Formula; Space group; Theory; Theoretical band gap [eV]; lab value
Cs₃Bi; Fm3̄m; HSE06; 1.0; band gap = 0.55 eV (β)